First-principles data

amorphous InGaZnO4, Ga atom (bonded to 5 O; 2.56 Å from the defect) at interstitial H (charge +1; as a hydroxyl; nearest metals Ga at 2.6 Å, In at 2.6 Å, Zn at 2.6 Å, Zn at 2.9 Å and Ga at 3.2 Å); HSE06 on r2SCAN geometries (remark: such values missed their lab check; a learned potential made the glass; includes a lasting rearrangement of the glass); nuclear quadrupole coupling constant C_Q of ⁷¹Ga -16.0 MHz